compound & symmetry & system & method & remark & result \\
\hline
H-passivated Si(100)-2×1 surface made up of H–Si–Si–H dimers & - & band of the antisymmetric C-H stretch of CH3 bonded to N (the lower in wavenumber of 2 such; 2 modes per cell) at the reacting site after the step Si-H* + Mo(NtBu)2(NMe2)2 → Si-Mo(NtBu)2(NMe2)* + HNMe2, cell area 1.2 nm² & r2SCAN+rVV10 & not checked against measurements; the product may have lower forms & surface-normal component of the infrared intensity per cell 17 km/mol \\
SiCl₄ adsorbed on Si-terminated tetragonal MoSi₂(112) precovered with 1.8 C₆H₆ per nm² & - & surface cell area 1.65 nm² & rev-vdW-DF2 & this method missed its lab check on clean surfaces; the clean surface's cell may differ in width & change in E_ads with respect to the pristine surface (positive = less strongly bound) -0.14 eV \\
C & Fd-3m & Be on C's site next to N on C's site, charge -1, atom: C with 3 C at 1.51 Å and 1 Be at 1.64 Å, 1.6 Å from the defect & HSE06 ΔSCF on r2SCAN geometries & such values missed their lab check; one k-point can split like atoms by about 0.3 eV & C 1s core-electron binding energy shift (ΔCEBE) relative to the pristine lattice -3.41 eV \\
the third intermediate in the aqueous cleavage of the Si-N bond of Si(NH2)3-NH2 (a cluster model of silicon nitride) by HF2⁻ with NH4⁺ & - & 3 further explicit waters, etchant at 1 mol/L, its parts already together, associative path; at this point: adduct & B3LYP-D4/C-PCM & - & Si-N bond distance (bond to the leaving group) 1.973 Å; Si–F bond distance (new bond) 1.705 Å; ∠(new ligand–central atom–leaving group) 175 ° \\
(001) face of bare monoclinic HfO₂ & - & ordered monolayer of the thiol C11H22S (R-SH → RS* + H*, R = undec-10-enyl, H* on a surface anion), areal density 2.53 nm⁻², 2-molecule supercell & r2SCAN+rVV10 on rev-vdW-DF2 geometries & this kind of calculation missed its lab check; such changes were mostly too negative; the surface may rebuild to a lower form; includes a rearrangement of the surface & work function change upon coating (vacuum level shift, no band bending) -0.44 eV \\
β-Ga₂O₃(010) fluorinated to 2.9 terminal F and 8.7 bridging F per nm² & - & etch step *GaF2 + *O + HF(g) + H2O(g) → *GaF2-F + *O-H + H2O(g) (HF splitting its H-F bond over GaF2 and O, with H2O as the proton's relay), at a site with one Ga that starts bonded to F at 1.75, F at 1.99, O at 1.87, O at 1.87 and O at 2.05 Å, 1.37 nm² cell & transition-state theory on RPBE//r2SCAN+rVV10 & not checked against measurements; a barrierless path may exist; a higher saddle may lie on the way; the products lie above the transition state; the surface is metastable, as it has a lower form & log10 of the rate constant in s⁻¹ for passage from the adsorbed state through the TS at 25 °C -5.5; log10 of the rate constant in s⁻¹ for passage from the adsorbed state through the TS at 250 °C 2.4; log10 of the rate constant in s⁻¹ for passage from the adsorbed state through the TS at 600 °C 6.7 \\
hexagonal 2H-MoSe₂ (P63/mmc) with Mo sites 4.17% occupied by Sn (6.7×10²⁰ dopants/cm³) & - & bulk layered host at its undoped r2SCAN+rVV10 lattice constants, regularly spaced neutral dopants, without spin-orbit effects & r2SCAN on r2SCAN+rVV10 geometries & not checked against measurements & shift of the lowest majority-spin component of the split CBM relative to the undoped CBM -0.283 eV; lowest majority-spin CBM sublevel spectral weight 13 %; majority-spin energy shift due to doping of the second-lowest-lying level of the split conduction band bottom -0.122 eV; w_2 of the split conduction band minimum (majority spin) 14 %; third-lowest conduction band edge sublevel shift on doping (majority spin) -0.070 eV; majority-spin spectral weight of the third-lowest split conduction-band-edge level 34 % \\
amorphous InGaO_x (In/Ga = 1/2) & - & O atom (neighbours Ga at 1.89 Å (which has 5 O), Ga at 1.91 Å (5 O), In at 2.11 Å (5 O)), non-defective cell, melt-quench realization 5 & r2SCAN ΔSCF & not checked against measurements; a learned potential made the glass & O 1s XPS binding energy shift vs. the mean over O atoms in the defect-free film -0.13 eV \\
4H-CSi & P6₃mc, No. 186 & aluminum replacing carbon, 4H polytype, charge -1, on the C site with 4 Si at 1.89 Å, atom: Al with 4 Si at 2.17 to 2.18 Å, part of the defect & HSE06 ΔSCF on r2SCAN geometries & such values missed their lab check, which had only other elements; metastable, as the same atoms form a lower defect & Al 2p core-level shift with respect to Al_Si in the -1 charge state -3.10 eV \\
amorphous ZrF₄ & - & reaction Zr* + F* + Ga(NMe2)3(g) → Zr(NMe2)* + GaF(NMe2)2(g) at a top Zr atom (originally bonded to 6 F), 1.39 nm² surface cell & RPBE//r2SCAN+rVV10 & not checked against measurements; one site of one small amorphous model & reaction energy of the ligand uptake step 0.08 eV \\
HfO₄Si & I4₁/amd, No. 141 & yttrium replacing hafnium paired with fluorine replacing oxygen, charge +1, spin 1/2, about Cs symmetry, nucleus: F with 1 Si at 1.66 Å, 1 Y at 2.30 Å and 1 Hf at 2.51 Å, part of the defect, 4.33 Å from the atom with the most spin & PBEsol on HSE06 geometries & - & integrated spin magnetization in the atom's Voronoi volume 0.000 electrons \\
α-cristobalite SiO2(101) with 4.9 single silanols per nm² & - & band of the bend of CH bonded to two C and Hf (mixed with the C-C stretch of CH bonded to two C and Hf; the 3rd highest in wavenumber of 5 such; 2 modes per cell) at the reacting site after the step O-Hf(C5H5)(NMe2)(OH)* + H2O → O-Hf(C5H5)(OH)2* + HNMe2 (earlier: HfCp(NMe2)3 binds at O-H and loses NMe2 as HNMe2, then H2O replaces the grafted group's NMe2 with OH, releasing HNMe2), 1.6 nm² cell & rev-vdW-DF2 & such values missed their lab check in r2SCAN+rVV10; the product may have lower forms & intensity-weighted harmonic frequency ΣI_iω_i/ΣI_i 1005 1/cm \\
Al & Fm3̄m, No. 225 & randomly placed Br atoms on Al sites, c = 2.9/100 per lattice site & DFT-PBEsol & many defects may have changed form on relaxing & typical Br–Br NN distance 4.52 Å; typical distance d(Br–Al) to the closest Al atom 2.63 Å; typical Al–Al NN distance 2.79 Å \\
reaction Si₂H₆* + Cl* → SiH₃SiH₂* + HCl* on Si-terminated Mo₃Si(110) precovered with 8.9 Cl per nm² & - & surface cell area 1.35 nm² & optB88-vdW//rev-vdW-DF2 & the same calculation in rev-vdW-DF2 missed its lab check on clean surfaces' barriers; the barrier may be too high, as the path starts above the reactants' lowest state; the surface itself rearranges; the layer rearranges into a higher form than its reference, and a lower one may exist; the clean surface was searched harder than the layer; it binds differently on the clean surface & difference in gas-referenced transition-state energy between the covered and clean surfaces (covered − clean) 3.64 eV \\
the reaction (CH3)3CNH2* → CH3C(CH2)(CH3)NH2* + H* on Ru(0001) precovered with 1.3 cod per nm² & - & 1.59 nm² cell, cod: 1,5-cyclooctadiene & rev-vdW-DF2 & this method missed its lab check on clean surfaces' barriers; the clean surface's cell may differ in width & difference in gas-referenced transition-state energy between the covered and clean surfaces (covered − clean) 0.33 eV \\
GaP(001)-2×4 mixed-dimer surface, clean & - & reaction Si2H6(g) → SiH3* + SiH3* (dissociative adsorption; SiH3 goes to the Ga atom and SiH3 to the P atom) at the two atoms of one dimer (bare Ga and bare P), 2.36 nm² supercell & RPBE//r2SCAN+rVV10 & not checked against measurements; the path's product lies well above the lowest & ΔE from reactants at infinite separation to product 0.61 eV \\